First-principles data

[r2SCAN+U] NaVH3BP2O10 [C2/c]: average net Bader charge per Na atom = 0.91 e, average net Bader charge per V atom = 2.06 e, average net Bader charge per H atom = 0.64 e, average net Bader charge per B atom = 2.46 e, average net Bader charge per P atom = 3.89 e, average net Bader charge per O atom = -1.51 e
[DFT-r2SCAN] Zr6AgO [P-1]: average net Bader charge per Zr atom = 0.52 e, average net Bader charge per Ag atom = -1.61 e, average net Bader charge per O atom = -1.50 e
[r2SCAN+rVV10] AgAsBr4 [C2/c]: average net Bader charge per Ag atom = 0.54 e, average net Bader charge per As atom = 1.04 e, average net Bader charge per Br atom = -0.39 e
[r2SCAN+rVV10] Cs3AgPo [P63/m]: average net Bader charge per Cs atom = 0.68 e, average net Bader charge per Ag atom = -0.62 e, average net Bader charge per Po atom = -1.43 e
[r2SCAN+rVV10] TlMgCl3 [Pnma]: average net Bader charge per Tl atom = 0.76 e, average net Bader charge per Mg atom = 1.74 e, average net Bader charge per Cl atom = -0.83 e
[r2SCAN+rVV10] La6Bi2PTe3 [C2/m]: average net Bader charge per La atom = 1.55 e, average net Bader charge per Bi atom = -1.60 e, average net Bader charge per P atom = -1.95 e, average net Bader charge per Te atom = -1.38 e
[r2SCAN+rVV10] Rb2SrCl6 [C2/m]: average net Bader charge per Rb atom = 0.86 e, average net Bader charge per Sr atom = 1.64 e, average net Bader charge per Cl atom = -0.56 e
[DFT-r2SCAN] LaTa2O5N [Pc]: average net Bader charge per La atom = 2.21 e, average net Bader charge per Ta atom = 2.93 e, average net Bader charge per O atom = -1.30 e, average net Bader charge per N atom = -1.54 e
[r2SCAN+U+rVV10] MnFe2I6Br2 [P-3]: average net Bader charge per Mn atom = 1.21 e, average net Bader charge per Fe atom = 1.22 e, average net Bader charge per I atom = -0.45 e, average net Bader charge per Br atom = -0.47 e
[DFT-r2SCAN] VCrPd14 [P4/mmm]: average net Bader charge per V atom = 1.32 e, average net Bader charge per Cr atom = 1.06 e, average net Bader charge per Pd atom = -0.17 e
[r2SCAN+rVV10] Rb2PaNpSe4 [P2/m]: average net Bader charge per Rb atom = 0.78 e, average net Bader charge per Pa atom = 1.94 e, average net Bader charge per Np atom = 1.71 e, average net Bader charge per Se atom = -1.30 e
[DFT-r2SCAN] CaPd3In5 [Cmcm]: average net Bader charge per Ca atom = 1.50 e, average net Bader charge per Pd atom = -0.97 e, average net Bader charge per In atom = 0.28 e
[DFT-r2SCAN] Pd13Ga5 [C2/m]: average net Bader charge per Pd atom = -0.26 e, average net Bader charge per Ga atom = 0.68 e
[DFT-r2SCAN] ZrNi4Ag [F-43m]: average net Bader charge per Zr atom = 1.71 e, average net Bader charge per Ni atom = -0.35 e, average net Bader charge per Ag atom = -0.29 e
[DFT-r2SCAN] La2Zn4AlGe3 [P-4m2]: average net Bader charge per La atom = 1.48 e, average net Bader charge per Zn atom = -0.23 e, average net Bader charge per Al atom = 0.58 e, average net Bader charge per Ge atom = -0.88 e
[r2SCAN+U] MnTaO4 [P-1]: average net Bader charge per Mn atom = 1.90 e, average net Bader charge per Ta atom = 3.02 e, average net Bader charge per O atom = -1.23 e
[DFT-r2SCAN] Y5AuSn3 [P63/mcm]: average net Bader charge per Y atom = 1.54 e, average net Bader charge per Au atom = -1.39 e, average net Bader charge per Sn atom = -2.11 e
[r2SCAN+U] Y2NpO6 [Immm]: average net Bader charge per Y atom = 2.27 e, average net Bader charge per Np atom = 2.85 e, average net Bader charge per O atom = -1.23 e
[DFT-r2SCAN] SrCo2GaN [Cmcm]: average net Bader charge per Sr atom = 1.40 e, average net Bader charge per Co atom = 0.07 e, average net Bader charge per Ga atom = -0.18 e, average net Bader charge per N atom = -1.36 e
[DFT-r2SCAN] MgZr2Cu2 [P4/mbm]: average net Bader charge per Mg atom = 1.39 e, average net Bader charge per Zr atom = 1.18 e, average net Bader charge per Cu atom = -1.87 e
[r2SCAN+rVV10] Au2ZrTe3 [C2/m]: average net Bader charge per Au atom = -0.36 e, average net Bader charge per Zr atom = 1.77 e, average net Bader charge per Te atom = -0.35 e
[r2SCAN+rVV10] Y4Bi2AsSe [P2/m]: average net Bader charge per Y atom = 1.73 e, average net Bader charge per Bi atom = -1.70 e, average net Bader charge per As atom = -1.95 e, average net Bader charge per Se atom = -1.56 e
[DFT-r2SCAN] La4PdSn [P21/m]: average net Bader charge per La atom = 0.92 e, average net Bader charge per Pd atom = -1.83 e, average net Bader charge per Sn atom = -1.84 e
[DFT-r2SCAN] Ta3Nb4Co6 [R-3m]: average net Bader charge per Ta atom = 0.55 e, average net Bader charge per Nb atom = 0.73 e, average net Bader charge per Co atom = -0.76 e